Simulation summary

ScGaAl2 (P4/mmm)
functional: PBEsol
ρ(300 K): 8.2 μΩ cm